Zr3Ti3Ge2P (#189), tungsten incorporated on the titanium sublattice (W_Ti), 1/9 substitution
functional: DFT-r2SCAN
substitution energy: 1.4 eV

Ga2Al2S2TeSe3 (#1)
functional: DFT-r2SCAN
volume: 25 Å³ per atom

W2Nb2V3CrC6 (#6)
functional: DFT-HSE06
computed band gap: 0.0 eV

Ti3IrRh2 (#123), vanadium incorporated on the titanium sublattice (next to 8 Rh and 4 Ti), 1/12 substitution
functional: HISS
remark: doubtful
net spin moment of the cell: 4.119 μB

MgHg2Zn2Te5 (#8), neutral zinc vacancy defect (v_Zn) (site 2 of 2), supercell size: 30 atoms
functional: DFT-HSE06
remark: doubtful: the run may have ended in a false, metastable or unconverged electronic or spin state
computed widest gap near the Fermi level: 0.941 eV
computed gap between filled and empty levels: 0.000 eV

KLuO2 (#194)
functional: optPBE-vdW
hole mass (harmonic mean over directions): 1.234 m_e

YRhAu2 (#119), (100) slab, slab thickness = 10.4 Å
functional: DFT-r2SCAN
density of states within about 0.2 eV of the Fermi level: 0.463 states/eV per atom

Mn2CoAl (#216), palladium incorporated on the cobalt sublattice (Pd_Co), 1/8 substitution
functional: LC-ωPBE
remark: doubtful: the run may have ended in a false, metastable or unconverged electronic or spin state
net spin moment of the cell: 65 μB
largest spin moment on one atom: 3.839 μB

Nb2AlC MAX phase (P63/mmc), Mg substituting for Al, 25% Mg
functional: BEEF-vdW
density of states within about 0.4 eV of the Fermi level: 0.445 states/eV per atom

Sc6Bi3Te2S (#12)
functional: DFT-r2SCAN
mean distance from Te to its 6 nearest neighbours: 2.967 Å
mean distance from S to its 6 nearest neighbours: 2.690 Å

TiNbRu3Al (#38), (010) slab, slab thickness = 4.3 Å
functional: vdW-DF-cx
remark: doubtful: it includes the strain energy of another functional's geometry
surface energy: 2.9 J/m²

Sc5Si2Te2, (001) film, roughly 11 angstroms thick, using the ordered phase's crystallographic axes, outermost scandium atoms replaced by gallium
functional: DFT-HSE06
computed band gap: 0.0 eV